Crystal, Space group, Case, Functional, Remark, Result, measured
copper silicide (Cu5Si), P-62m, -, DFT-r2SCAN, -, cell length a 4.404 Å; c-axis length 4.113 Å; density ρ 8.312 g cm⁻³; ⟨d_NN⟩ 2.510 Å; shortest interatomic distance 2.492 Å, "Cu5Si (γ, β-Mn type, P4132): density 7.94 g/cm³"
intermetallic Au2Sn, I4/mmm, "(100) slab, 13.0 Å thick film", r2SCAN+SOC, -, DOS near E_F (about ±0.2 eV) 0.320 states/eV per atom, -
Eu2OI2, Ibam, "substitutional sulfur on the oxygen site (S_O), sublattice concentration 1/6", DFT-PBEsol, -, substitutional energy 2.41 eV, -
Ga2PSb, I-42d, "substitutional germanium on the phosphorus site (Ge_P), sublattice concentration 1/10", DFT (LDA), doubtful: it includes the strain energy of another functional's geometry, substitutional energy 1.14 eV, -
barium zinc germanide (BaZnGe), -, "(11-20)-oriented film, approx. thickness 9 Å, Ca instead of the outermost Ba", optB88-vdW, doubtful: the gap is so narrow that the bands may be crossed or inverted, computed minimum vertical band gap 0.059 eV, -
molybdenum rhodium phosphide (MoRhP), Pnma, "(010) slab, 5.8 Å thick film", DFT-r2SCAN, -, surface formation energy 2.40 J m⁻², -
ringwoodite (Mg2SiO4), -, "substitutional hydrogen on the oxygen site (H_O), sublattice concentration 1/32", DFT-HSE06, -, computed width of the largest electronic gap close to E_F 4.803 eV; computed HOMO-LUMO energy gap ΔE_HL 2.030 eV; total magnetic moment per cell 1 Bohr magnetons; largest local magnetic moment (spin contribution) 0.046 Bohr magnetons, "undoped Mg2SiO4 (forsterite, olivine, Pnma): band gap 8.8 eV (approximate)"
Ca5Ag, C2/m, -, DFT-PBEsol, -, volume 35.2 A^3/atom, -
InGeTe3, R-3, -, r2SCAN+D3(BJ), -, volume 31.9 A^3/atom, -
ThCs2IBr5, I4mm, -, DFT-r2SCAN, -, orientationally averaged effective hole mass (harmonic average) 1.176 m_0; excess enthalpy over a mechanical mixture of Fm-3m Cs2ThI6 and Fm-3m Cs2ThBr6 3.808 meV per atom, -
RhPt3Sb8, R-3, "neutral Pt vacancy, 24-atom cell, from the pure elements", OFR2, doubtful: it includes the strain energy of another functional's geometry, ΔE_f 3.44 eV, -
normal spinel Al2MgO4, -, "substitutional strontium on the magnesium site (Sr_Mg), sublattice concentration 1/8", r2SCANh, -, computed width of the largest electronic gap close to E_F 6.536 eV; computed HOMO-LUMO energy gap ΔE_HL 6.536 eV, -
intermetallic Fe2Al, I4_1/amd, "(110) slab, 7.6 Å thick film", HISS, doubtful: it includes the strain energy of another functional's geometry, surface formation energy 1.94 J m⁻², -
MgHfSb, P4/nmm, -, HSE12, -, DOS near E_F (about ±0.2 eV) 0.182 states/eV per atom, -
indium gallium aluminum phosphide (InGaAl5P7), R3m, "neutral phosphorus vacancy (V_P) (site 4 of 7), relative to the pure elements, supercell of 42 atoms", DFT-HSE06, doubtful: it includes the strain energy of another functional's geometry, ΔE_f 4.79 eV, -
intermetallic Sr2Au6AgZn, C2/m, "neutral strontium vacancy (V_Sr), relative to the pure elements, supercell of 30 atoms", DFT-r2SCAN, -, ΔE_f 3.40 eV, -
Pt6Ni5P, Immm, "(001) surface, 11.5 Å film", DFT-HSE06, doubtful: it includes the strain energy of another functional's geometry, surface formation energy 1.90 J m⁻², -
GeS2, I-42d, "substitutional iridium on the germanium site (Ir_Ge), sublattice concentration 1/10", r2SCAN+rVV10, -, computed width of the largest electronic gap close to E_F 0.426 eV; computed HOMO-LUMO energy gap ΔE_HL 0.000 eV, "undoped GeS2 (amorphous): optical gap 3.07 eV (298 K, Tauc gap)"
manganese vanadium sulfide (Mn2VS4), C2/m, -, DFT-PBEsol, -, total magnetic moment per atom 0.73 μB per atom, -
Tl4SSe, C2/m, "(010) slab, 8.7 Å thick film", DFT-r2SCAN, -, electron affinity 3.33 eV, -
Bi2Sb2STe5, P-1, -, rVV10, -, computed HOMO-LUMO energy gap ΔE_HL 0.042 eV, -
cesium thallium niobium telluride (CsTl2NbTe4), I-42m, "(100) slab, 20.5 Å thick film", DFT-PBEsol, -, electron affinity 3.99 eV, -
Ca8Sb5Te, I-4, -, DFT-PBEsol, -, DOS near E_F (about ±0.4 eV) 0.463 states/eV per atom, -
intermetallic MnNiFe6Co6, Amm2, -, DFT-PBEsol, -, mean nearest-neighbour (NN) distance of nickel for a coordination number of 8 2.445 Å, -